DFT results

a-SiO2 surface with 4.1 Si-CH3 moieties per nm², one impact of a neutral 15 eV Ar atom, incident along the surface normal, path 0.98 Å from H at 1.2 Å above the top and 1.54 Å from H at 1.4 Å above the top, substrate at 0 K, depths relative to the highest host atom, positive downward
functional: r²SCAN molecular dynamics
remark: the total energy wasn't well conserved; one trajectory, not a mean; a learned potential made the glass
change in potential energy ΔU at t = 1.3 fs: 0.00 eV
change in potential energy ΔU at t = 8.8 fs: 0.21 eV
change in potential energy ΔU at t = 16.3 fs: 1.31 eV
change in potential energy ΔU at t = 25.3 fs: 3.91 eV
change in potential energy ΔU at t = 31.3 fs: 5.44 eV
change in potential energy ΔU at t = 35.8 fs: 5.94 eV

adsorbate-free TiN(100), one impact of a neutral 5 eV H atom, θ = 0°, aim point 0.1 Å from the topmost Ti, impact parameter 0.10 Å to an Ti at depth 0.2 Å and 0.10 Å to an N at depth 2.2 Å, T = 0 K, depth positive below the host's top atom, negative above
functional: r²SCAN molecular dynamics
remark: one trajectory, not a mean; leaves out the loss to the electrons, which may be larger
change in potential energy ΔU at t = 0.3 fs: -0.69 eV
change in potential energy ΔU at t = 2.1 fs: -1.42 eV
change in potential energy ΔU at t = 3.9 fs: -1.51 eV
change in potential energy ΔU at t = 6.1 fs: 4.88 eV
change in potential energy ΔU at t = 7.1 fs: 2.39 eV
change in potential energy ΔU at t = 9.2 fs: -1.74 eV

mixed Cl/F-terminated Si(100)-(2×1) made by exchanging 3.4 Cl per nm² for F on dimers fully capped with one Cl per dimer atom, one impact of a neutral 25 eV Ar atom, 0° incidence, line of flight 1.55 Å from F located 1.5 Å above the top and 1.89 Å from Si located at the top, surface temperature 0 K, depths relative to the host's highest atom, below positive
functional: r²SCAN molecular dynamics
remark: one trajectory, not a mean
change in potential energy ΔU at t = 482.5 fs: 7.93 eV
change in potential energy ΔU at t = 524.5 fs: 6.67 eV

Cl-terminated Ge(100)-(2×1) (one Cl per dimer atom), one impact of a neutral 25 eV Ar atom, normal incidence, aim point 0.1 Å from the highest-lying Ge, line–atom distances 0.70 Å (Cl, 2.0 Å above top) and 0.10 Å (Ge, at top), 0 K slab, depth = distance below the highest host atom, negative when above
functional: r²SCAN molecular dynamics
remark: one trajectory, not a mean
change in potential energy ΔU at t = 293.6 fs: 14.38 eV
change in potential energy ΔU at t = 461.6 fs: 12.14 eV

reconstructed m-HfO2(001), clean until 2.8 O per nm² were replaced by S, recoil ejection of Hf from the surface, outward kick perpendicular to the surface on the Hf atom (4 Hf-O plus 2 Hf-S surface bonds, 1.16 Å below the top atom), 1.06 nm² supercell at 0 K, one trajectory after 16.98 eV recoil
functional: r²SCAN molecular dynamics
change in potential energy ΔU at t = 13.77 fs: 2.03 eV
change in potential energy ΔU at t = 25.47 fs: 3.88 eV
change in potential energy ΔU at t = 40.96 fs: 5.56 eV
change in potential energy ΔU at t = 58 fs: 7.15 eV
change in potential energy ΔU at t = 72.98 fs: 8.03 eV
change in potential energy ΔU at t = 93.98 fs: 10.35 eV

bare Cu(111), one impact of a neutral 50 eV Ar atom, incident at 75° from the normal, on a line that passes 1.76 Å from Cu at the top and 1.16 Å from Cu at the top, slab at 0 K, depths below the host's highest atom, negative above it
functional: r²SCAN molecular dynamics
remark: one trajectory, not a mean
change in potential energy ΔU at t = 145.6 fs: 0.79 eV
change in potential energy ΔU at t = 189.8 fs: 0.62 eV

fluorinated rutile GeO2(110), with 5.6 terminal F and 5.6 bridging F per nm², recoil ejection of Ge from the surface, outward kick perpendicular to the surface on the Ge atom (4 Ge-O plus 2 Ge-F surface bonds, 1.96 Å below the top atom), 1.07 nm² supercell at 0 K, one trajectory after 17.16 eV recoil
functional: r²SCAN molecular dynamics
change in potential energy ΔU at t = 94.39 fs: 11.04 eV
change in potential energy ΔU at t = 111.81 fs: 11.28 eV
change in potential energy ΔU at t = 129.59 fs: 11.22 eV

bare amorphous Al2O3, one impact of a neutral 50 eV Ar atom, incident along the normal, on a line that passes 0.83 Å from O 1.5 Å below the top and 1.21 Å from Al 1.9 Å below the top, slab at 0 K, depths below the host's highest atom, negative above it
functional: r²SCAN molecular dynamics
remark: one trajectory, not a mean; a learned potential made the glass
change in potential energy ΔU at t = 0.8 fs: -0.02 eV
change in potential energy ΔU at t = 5 fs: 0.20 eV
change in potential energy ΔU at t = 9.2 fs: 2.09 eV
change in potential energy ΔU at t = 13.5 fs: 9.58 eV
change in potential energy ΔU at t = 17.1 fs: 15.31 eV
change in potential energy ΔU at t = 19.1 fs: 16.39 eV

(100)-oriented Si0.5Ge0.5 (2×1 reconstruction, starting termination of one H per dimer atom, subsequent HF uptake of 4.9 nm⁻²), recoil ejection of GeH2SiF3 from the surface, COM kick to GeH2SiF3 along the outward normal, E_recoil = 4.507 eV, 1 Ge-Si bond to slab, group's Ge at depth 1.66 Å from topmost atom, A_cell = 1.22 nm², T = 0 K, one run
functional: r²SCAN molecular dynamics
remark: may be off, as the trajectory didn't conserve energy well
change in potential energy ΔU at t = 625.3 fs: 3.53 eV
change in potential energy ΔU at t = 712.3 fs: 3.32 eV
change in potential energy ΔU at t = 790.3 fs: 3.36 eV

bare bixbyite In2O3(111), recoil ejection of O from the surface, kick 25° from the outward normal at a random open azimuth to the O atom, which has 3 O-In bonds to the surface and is outermost, 1.78 nm² cell at 0 K, one trajectory after a recoil of 7.03 eV
functional: r²SCAN molecular dynamics
change in potential energy ΔU at t = 7.05 fs: 1.39 eV
change in potential energy ΔU at t = 14.23 fs: 3.51 eV
change in potential energy ΔU at t = 25.15 fs: 4.60 eV
change in potential energy ΔU at t = 38.99 fs: 5.32 eV
change in potential energy ΔU at t = 58.45 fs: 5.58 eV

rearranged form of amorphous InGaZnO4 with OH, then modified (OH replaced by Cl: 5.2 per nm²), recoil ejection of GaCl from the surface, kick along the outward normal to the group GaCl as a whole with ligands that it shared with its neighbours, which has 3 Ga-O and 1 Cl-In bonds to the surface and whose Ga lies 3.27 Å below the highest atom, 1.16 nm² cell at 0 K, one trajectory after a recoil of 15.49 eV
functional: r²SCAN molecular dynamics
remark: a learned potential made the glass
change in potential energy ΔU at t = 97.3 fs: 9.48 eV
change in potential energy ΔU at t = 119.8 fs: 9.88 eV
change in potential energy ΔU at t = 145.3 fs: 10.34 eV
change in potential energy ΔU at t = 172.3 fs: 10.20 eV
change in potential energy ΔU at t = 199.3 fs: 10.07 eV

molybdenum (100) (clean starting surface, added fluorine coverage 2.5 nm⁻²), recoil ejection of MoF from the surface, 7.908 eV outward recoil normal to the surface applied to all of MoF including shared ligands, one trajectory, 9 Mo-Mo and 1 F-Mo bonds to the surface, Mo 1.67 Å below the highest atom, A = 0.79 nm², T = 0 K
functional: r²SCAN molecular dynamics
change in potential energy ΔU at t = 15.34 fs: 1.31 eV
change in potential energy ΔU at t = 31.86 fs: 2.80 eV
change in potential energy ΔU at t = 50.37 fs: 3.94 eV
change in potential energy ΔU at t = 73.57 fs: 4.93 eV
change in potential energy ΔU at t = 96.45 fs: 5.48 eV
change in potential energy ΔU at t = 128.17 fs: 6.02 eV

bare bixbyite Y2O3(111), recoil ejection of O from the surface, kick along the outward normal to the O atom, which has 4 O-Y bonds to the surface and lies 1.36 Å below the highest atom, 1.94 nm² cell at 0 K, one trajectory after a recoil of 11.09 eV
functional: r²SCAN molecular dynamics
change in potential energy ΔU at t = 4.7 fs: 0.47 eV
change in potential energy ΔU at t = 9.56 fs: 1.63 eV
change in potential energy ΔU at t = 13.92 fs: 3.08 eV
change in potential energy ΔU at t = 19.81 fs: 4.97 eV
change in potential energy ΔU at t = 26.75 fs: 6.42 eV
change in potential energy ΔU at t = 33.46 fs: 7.28 eV

unsupported ML h-BN, one impact of a neutral 15 eV Ar atom, along the surface normal, projectile path 0.71 Å from B and 0.73 Å from N, each at the top of the surface, 0 K slab, depths from the highest atom of the host, negative above it
functional: r²SCAN molecular dynamics
remark: one trajectory, not a mean
change in potential energy ΔU at t = 1.3 fs: -0.03 eV
change in potential energy ΔU at t = 8.9 fs: 0.15 eV
change in potential energy ΔU at t = 16.6 fs: 1.69 eV
change in potential energy ΔU at t = 26.4 fs: 6.89 eV
change in potential energy ΔU at t = 28.2 fs: 7.36 eV
change in potential energy ΔU at t = 65.7 fs: 6.04 eV

GaN(0001) surface with Cl at three-quarter coverage with respect to the top Ga layer, one impact of a neutral 15 eV Ar atom, incidence: normal, impact parameters: 1.42 Å (Cl, 1.8 Å above origin) and 0.16 Å (Ga, 0.1 Å below origin), slab temperature: 0 K, depth origin: topmost host atom, positive downward
functional: r²SCAN molecular dynamics
remark: one trajectory, not a mean
change in potential energy ΔU at t = 1.3 fs: -0.02 eV
change in potential energy ΔU at t = 8.9 fs: 0.06 eV
change in potential energy ΔU at t = 16.6 fs: 0.77 eV
change in potential energy ΔU at t = 24.7 fs: 3.38 eV
change in potential energy ΔU at t = 30.3 fs: 4.94 eV
change in potential energy ΔU at t = 34.4 fs: 4.98 eV